Simulation summary

| Crystal | Symmetry | Method | Remark | Top optical phonon [cm-1] |
|---|---|---|---|---|
| PtAu$_{15}$ | P$\bar{6}$m2, #187 | EAM (force field) | without LO-TO splitting | 126 |